Computed values

tetragonal MgGa2SnN4(111) slab (space group I-42m) | r²SCAN (remark: may be polar) | surface energy γ 1.9 J m⁻²
monoclinic Sr2RhHfO6 (space group P21/c) | r²SCAN | density 7.16 g/cc | energy relative to competing phases 0 meV/atom | cohesive energy per atom 6.00 eV atom⁻¹
monoclinic C6Te2F12 (space group P21/c) | an optimally tuned hybrid (PBE-based) | optimally tuned short-range exact-exchange fraction 46.1 % | mean-square spread of the Wannier orbital chosen for optimal tuning 2.83 Å²
YTiP (space group P4/nmm) | r²SCAN | total magnetic moment per atom 0.2 μB/atom
B2 ScCd(211) slab (space group Pm-3m) | r²SCAN | surface energy γ 1.3 J m⁻²
chalcopyrite ZnSiSb2 | AMSET without the carriers' screening of phonons (r²SCAN's bands fitted to HSE06's, with spin-orbit coupling) | AMSET thermopower at n = 10¹⁹ cm⁻³ and T = 600 K -420 μV K⁻¹ | inverse electron lifetime due to polar phonons in the impurity-free crystal at 600 K 9.7 per ps
MgZn4Se5 (space group I-4), temperature: 600, bands: hse06, carriers: electrons, doping: 19 | r²SCAN's bands fitted to HSE06's (with spin-orbit coupling) | energy gap E_g of the band structure used, at the HSE06+SOC level 2.57 eV
Zn2Sn2Sb3P (space group C2) | HSE | computed lowest direct bandgap 0.64 eV